monoclinic hafnium platinum sulfide Hf₄PtS₁₀ (No. 12), sheet, layer number N = 1 / vdW-DF-C09 / hole mass (harmonic mean over directions): 0.411 m_e
tetragonal SrSiAs₂ (No. 122) / DFT-LDA / hole mass (harmonic mean over directions): 0.237 m_e
monoclinic SrSbS₂I (No. 11) / r2SCAN meta-GGA / hole mass (harmonic mean over directions): 0.762 m_e
monoclinic sodium lead sulfide Na₂Pb₂S₃ (No. 12) / DFT (PBEsol) / hole mass (harmonic mean over directions): 0.403 m_e / shear modulus (Hill average): 13.88 GPa / Young's modulus (Hill average): 35.11 GPa / Poisson's ratio (Hill average): 0.265 / longitudinal speed of sound in a polycrystal: 3.047 km/s